Simulation summary

Within HSE06+D3(BJ), a neutral I-on-Te antisite in HfTeHI (R3m) (28-atom cell, from the pure elements) (remark: doubtful: it includes the strain energy of another functional's geometry) is found to have a formation energy of 0.79 eV.
A neutral Y vacancy (V_Y) in YRh₂Zn₃ (No. 191) (36-atom cell, from the pure elements) was studied in HSE06 hybrid DFT (remark: doubtful: it includes the strain energy of another functional's geometry), where its formation energy equals 4.18 eV.
A neutral Au vacancy (V_Au) (site 3 of 5) in Au₅Ag (No. 38) (36-atom cell, Ag-rich) was studied in HSE06 hybrid DFT (remark: doubtful: it includes the strain energy of another functional's geometry), where its formation energy equals 0.73 eV.
A neutral Cr vacancy (site 3 of 3) in TlCr5S8 (C2/m) (28-atom cell, from the pure elements) was studied in HSE06 hybrid DFT (remark: not the ground state; doubtful: it includes the strain energy of another functional's geometry), where its formation energy equals 5.25 eV.
A neutral S vacancy (V_S) (6-fold site) in AgInS₂ (No. 160) (28-atom cell, from the pure elements) was studied in r2SCAN meta-GGA, where its formation energy equals 1.89 eV.
A neutral Hg vacancy (next to 1 S and 3 Se) in Hg4SSe3 (Pmm2) (32-atom cell, from the pure elements) was studied in PET-OMat-S+D3(BJ) (machine-learned potential), where its formation energy equals 1.74 eV.
Within r2SCAN meta-GGA, a neutral Al vacancy (V_Al) in MnIr₃Al₂ (No. 123) (24-atom cell, from the pure elements) is found to have a formation energy of 3.89 eV.
Within MACE-MPA-0 (machine-learned potential), a neutral vanadium vacancy (Vac_V) (site 3 of 7) in V₁₃Mo₃ (No. 38) (32-atom cell, Mo-rich) is found to have a formation energy of 2.97 eV.
Within r2SCAN meta-GGA, neutral antisite Al on the Au sublattice (Al_Au) (5-fold site) in Ca₂Au₃Zn₄Al (No. 115) (30-atom cell, from the pure elements) is found to have a formation energy of 1.10 eV.
A neutral Sn vacancy (V_Sn) in SrSnS₂ (No. 31) (32-atom cell, from the pure elements) was studied in LAK (remark: doubtful: it includes the strain energy of another functional's geometry), where its formation energy equals 0.31 eV.
Within GGA-PBEsol, a neutral Ba interstitial in Ba2TiSnO6 (Amm2) (30-atom cell, from the pure elements) (remark: doubtful: the cell isn't fully relaxed) is found to have a formation energy of 8.61 eV.
A neutral Ag vacancy (V_Ag) in Y₄Ag (No. 87) (25-atom cell, Ag-rich) was studied in MS0 (remark: doubtful: it includes the strain energy of another functional's geometry), where its formation energy equals 1.55 eV.
Neutral interstitial Si (Siᵢ) in Ge₂Si₅C₅ (No. 156) (48-atom cell, from the pure elements) was studied in PET-OMAD-S (machine-learned potential), where its formation energy equals 1.75 eV.
Within GGA-PBEsol, neutral antisite Pd on the La sublattice (Pd_La) in La₃IrPd₂Sn₃ (No. 189) (27-atom cell, from the pure elements) is found to have a formation energy of 2.78 eV.
Within r²SCAN+rVV10, neutral antisite Mn on the Zn sublattice (Mn_Zn) in Mn₂ZnC (No. 194) (32-atom cell, from the pure elements) is found to have a formation energy of 0.21 eV.
Within r²SCAN+D3(BJ)-ATM, neutral interstitial O (Oᵢ) in TiMo₆Al (No. 12) (24-atom cell, from the pure elements) is found to have a formation energy of -1.85 eV.
A neutral Ga vacancy (V_Ga) in GaAl₇N₈ (No. 38) (64-atom cell, from the pure elements) was studied in r2SCAN meta-GGA, where its formation energy equals 6.44 eV.
Within PET-OMat-S (machine-learned potential), neutral antisite In on the Ga sublattice (In_Ga) (site 3 of 5) in In₂Ga₅AlP₈ (No. 156) (48-atom cell, from the pure elements) is found to have a formation energy of 0.39 eV.
Neutral antisite Li on the Ca sublattice (Li_Ca) in LiCaCl₃ (No. 161) (40-atom cell, from the pure elements) was studied in HSE06 hybrid DFT (remark: doubtful: it includes the strain energy of another functional's geometry), where its formation energy equals 5.71 eV.
A neutral W vacancy (V_W) (site 2 of 8) in Ta₃NbW₈ (No. 156) (36-atom cell, from the pure elements) was studied in r2SCAN meta-GGA, where its formation energy equals 4.82 eV.
A neutral Al interstitial in AgAl7 (R-3m) (32-atom cell, Ag-rich) was studied in mBEEF (remark: doubtful: it includes the strain energy of another functional's geometry), where its formation energy equals 2.98 eV.
A neutral Mo vacancy (site 2 of 3) in WMo7 (R-3m) (32-atom cell, Mo-rich) was studied in r2SCAN meta-GGA, where its formation energy equals 3.13 eV.
A neutral Y vacancy in YScInN3 (P2/m) (24-atom cell, from the pure elements) was studied in r²SCAN+D3(BJ), where its formation energy equals 9.74 eV.
A neutral Co vacancy (V_Co) (site 2 of 3) in Co₅Ag₃ (No. 10) (32-atom cell, Ag-rich) was studied in SevenNet-l3i5 (machine-learned potential), where its formation energy equals 1.96 eV.
Neutral antisite Ti on the Ir sublattice (Ti_Ir) in Ti₃Ir₂Ga₃ (No. 189) (24-atom cell, from the pure elements) was studied in HSE06 hybrid DFT (remark: doubtful: it includes the strain energy of another functional's geometry), where its formation energy equals 3.55 eV.
A neutral C vacancy (site 3 of 3) in GeSi2C3 (Cm) (54-atom cell, from the pure elements) was studied in r²SCAN+D3(BJ), where its formation energy equals 2.53 eV.
Neutral antisite Ca on the Ag sublattice (Ca_Ag) in Ca₃Ag₂Zn₇ (No. 12) (36-atom cell, from the pure elements) was studied in N12 (remark: doubtful: it includes the strain energy of another functional's geometry), where its formation energy equals 0.79 eV.
A neutral Sr vacancy (V_Sr) in SrHfIr₂Al (No. 119) (25-atom cell, from the pure elements) was studied in GGA-PBEsol, where its formation energy equals 3.50 eV.
Within GGA-PBEsol, a neutral Hf vacancy (V_Hf) (11-fold site) in Hf₆BGe₂ (No. 157) (27-atom cell, from the pure elements) is found to have a formation energy of 3.68 eV.
Within HSE06 hybrid DFT, neutral interstitial H (Hᵢ) in In₃Al₄As₇ (No. 8) (42-atom cell, from the pure elements) (remark: doubtful: it includes the strain energy of another functional's geometry) is found to have a formation energy of 1.93 eV.
Neutral antisite Sn on the Pt sublattice (Sn_Pt) (site 2 of 5) in TiPt₁₂Sn₃ (No. 123) (32-atom cell, from the pure elements) was studied in GGA-PBEsol, where its formation energy equals 2.49 eV.
Neutral antisite Ga on the Hf sublattice (Ga_Hf) in HfZnGa₆ (No. 123) (32-atom cell, from the pure elements) was studied in PET-OMat-S (machine-learned potential), where its formation energy equals 1.64 eV.